DFT results

compound  system  method  remark  result
bulk diffusion of S in Ir  -  r2SCAN  this method missed its lab check  energy of substitutional S above the most favourable S configuration there 0.00 eV; substitutional sulfur–iridium vacancy pair energy relative to the most stable sulfur state there 0.74 eV
bare Au(111)  ordered monolayer of the sulfonic acid C6H6O3S (R-SO3H → RSO3* + ½ H2, R = phenyl)  BEEF-vdW on rev-vdW-DF2 geometries  not checked against measurements; without the herringbone reconstruction; a small difference, which magnifies errors  ΔE per added molecule (3.43 → 3.92 molecules/nm², ΔE < 0 favorable) -0.5 eV; ΔE per added molecule (3.92 → 4.58 molecules/nm², ΔE < 0 favorable) -0.4 eV